Simulation summary

compound & space group & functional & result \\
\hline
RaIF & P4/nmm, #129 & r2SCAN+rVV10 shifted to the HSE06 gap & refractive index at long wavelengths 1.89; electronic permittivity 3.57; refractive index at 589 nm 1.93; birefringence at long wavelengths 0.009; birefringence at 589 nm 0.009; Abbe number 33 \\
CaFe$_{3}$O(PO$_{4}$)$_{3}$ & P2$_{1}$/m, #11 & r2SCAN+U shifted to the HSE06 gap & refractive index at long wavelengths 1.82; electronic permittivity 3.31; refractive index at 589 nm 1.87; birefringence at long wavelengths 0.037; birefringence at 589 nm 0.047; Abbe number 19 \\
BaLaCuTeSe$_{2}$ & Cmcm, #63 & r2SCAN+rVV10 shifted to the HSE06 gap & refractive index at long wavelengths 2.57; electronic permittivity 6.61; refractive index at 589 nm 2.84; birefringence at long wavelengths 0.115; birefringence at 589 nm 0.118; onset of direct absorption at 1 per μm 2.26 eV \\
Sr$_{2}$CdO$_{2}$Cl$_{2}$ & C2/m, #12 & r2SCAN shifted to the HSE06 gap & refractive index at long wavelengths 1.80; electronic permittivity 3.24; refractive index at 589 nm 1.83; birefringence at long wavelengths 0.022; birefringence at 589 nm 0.026; Abbe number 38 \\
PBr3 & Pnma & r2SCAN+rVV10 shifted to the HSE06 gap & refractive index at long wavelengths 2.01; electronic permittivity 4.02; refractive index at 589 nm 2.08; birefringence at long wavelengths 0.213; birefringence at 589 nm 0.242; Abbe number 19 \\
Rb$_{2}$PtTeSe & Imm2, #44 & r2SCAN+rVV10 shifted to the HSE06 gap & refractive index at long wavelengths 2.43; electronic permittivity 5.93; refractive index at 589 nm 2.70; birefringence at long wavelengths 0.711; birefringence at 589 nm 1.025; onset of direct absorption at 1 per μm 2.56 eV \\
NaMoO$_{2}$(PO$_{4}$) & P2$_{1}$/c, #14 & r2SCAN shifted to the HSE06 gap & refractive index at long wavelengths 1.87; electronic permittivity 3.51; refractive index at 589 nm 1.92; birefringence at long wavelengths 0.095; birefringence at 589 nm 0.098; Abbe number 25 \\
C$_{17}$H$_{15}$ClO$_{3}$S & P$\bar{1}$, #2 & r2SCAN+rVV10 shifted to the HSE06 gap & refractive index at long wavelengths 1.81; electronic permittivity 3.28; refractive index at 589 nm 1.86; birefringence at long wavelengths 0.254; birefringence at 589 nm 0.287; Abbe number 21 \\
CdAu$_{2}$F$_{12}$ & C2/c, #15 & r2SCAN shifted to the HSE06 gap & refractive index at long wavelengths 1.75; electronic permittivity 3.07; refractive index at 589 nm 1.80; birefringence at long wavelengths 0.020; birefringence at 589 nm 0.020; Abbe number 24 \\
Se$_{2}$S & C2, #5 & r2SCAN+rVV10 shifted to the HSE06 gap & refractive index at long wavelengths 2.84; electronic permittivity 8.07; refractive index at 589 nm 3.29; birefringence at long wavelengths 0.675; birefringence at 589 nm 0.827; onset of direct absorption at 1 per μm 2.26 eV \\
KLuS$_{2}$ & R$\bar{3}$m, #166 & r2SCAN shifted to the HSE06 gap & refractive index at long wavelengths 2.15; electronic permittivity 4.64; refractive index at 589 nm 2.24; birefringence at long wavelengths 0.095; birefringence at 589 nm 0.118; Abbe number 18 \\
Cs2TlIBr2 & I4/mmm & r2SCAN+rVV10 shifted to the HSE06 gap & refractive index at long wavelengths 1.87; electronic permittivity 3.49; refractive index at 589 nm 1.94; birefringence at long wavelengths 0.070; birefringence at 589 nm 0.102; Abbe number 16 \\
Na$_{2}$FeSe$_{2}$ & Ibam, #72 & r2SCAN shifted to the HSE06 gap & refractive index at long wavelengths 2.31; electronic permittivity 5.34; refractive index at 589 nm 2.85; birefringence at long wavelengths 0.398; birefringence at 589 nm 1.339; onset of direct absorption at 1 per μm 2.20 eV \\
CuScS$_{2}$ & P2/m, #10 & r2SCAN shifted to the HSE06 gap & refractive index at long wavelengths 2.89; electronic permittivity 8.38; refractive index at 589 nm 3.41; birefringence at long wavelengths 0.091; birefringence at 589 nm 0.200; onset of direct absorption at 1 per μm 2.24 eV \\
Sr2CrTaO6 & I4/m & r2SCAN+U shifted to the HSE06 gap & refractive index at long wavelengths 2.08; electronic permittivity 4.35; refractive index at 589 nm 2.13; birefringence at long wavelengths 0.012; birefringence at 589 nm 0.013; Abbe number 31 \\
PbSeCl & C2/m & r2SCAN+rVV10 shifted to the HSE06 gap & refractive index at long wavelengths 2.60; electronic permittivity 6.74; refractive index at 589 nm 2.97; birefringence at long wavelengths 0.249; birefringence at 589 nm 0.405; onset of direct absorption at 1 per μm 1.78 eV \\
NaSmGeO4 & Pnma & r2SCAN shifted to the HSE06 gap & refractive index at long wavelengths 1.73; electronic permittivity 2.99; refractive index at 589 nm 1.75; birefringence at long wavelengths 0.029; birefringence at 589 nm 0.030; Abbe number 48 \\
Cs$_{2}$HBO$_{2}$ & Cmc2$_{1}$, #36 & r2SCAN shifted to the HSE06 gap & refractive index at long wavelengths 1.68; electronic permittivity 2.82; refractive index at 589 nm 1.70; birefringence at long wavelengths 0.034; birefringence at 589 nm 0.035; Abbe number 41 \\
C$_{21}$H$_{14}$NOP & P2$_{1}$, #4 & r2SCAN+rVV10 shifted to the HSE06 gap & refractive index at long wavelengths 1.92; electronic permittivity 3.67; refractive index at 589 nm 2.05; birefringence at long wavelengths 0.479; birefringence at 589 nm 0.709; onset of direct absorption at 1 per μm 3.09 eV \\
C$_{4}$H$_{6}$O$_{3}$ & P2$_{1}$/c, #14 & r2SCAN+rVV10 shifted to the HSE06 gap & refractive index at long wavelengths 1.59; electronic permittivity 2.54; refractive index at 589 nm 1.61; birefringence at long wavelengths 0.126; birefringence at 589 nm 0.132; Abbe number 71 \\
CaNiPd$_{3}$O$_{8}$ & R$\bar{3}$m, #166 & r2SCAN+U shifted to the HSE06 gap & refractive index at long wavelengths 2.38; electronic permittivity 5.67; refractive index at 589 nm 2.54; birefringence at long wavelengths 0.375; birefringence at 589 nm 0.447; Abbe number 11 \\
LiGdCl$_{4}$ & I4$_{1}$/a, #88 & r2SCAN shifted to the HSE06 gap & refractive index at long wavelengths 1.75; electronic permittivity 3.08; refractive index at 589 nm 1.78; birefringence at long wavelengths 0.013; birefringence at 589 nm 0.014; Abbe number 52 \\
NiP$_{2}$O$_{7}$ & R$\bar{3}$, #148 & r2SCAN+U shifted to the HSE06 gap & refractive index at long wavelengths 2.19; electronic permittivity 4.80; refractive index at 589 nm 2.50; birefringence at long wavelengths 0.088; birefringence at 589 nm 0.121; onset of direct absorption at 1 per μm 2.75 eV \\
Cs$_{5}$Au$_{4}$I & P4/mmm, #123 & r2SCAN shifted to the HSE06 gap & refractive index at long wavelengths 2.27; electronic permittivity 5.18; refractive index at 589 nm 2.63; birefringence at long wavelengths 0.007; birefringence at 589 nm 0.046; onset of direct absorption at 1 per μm 2.21 eV \\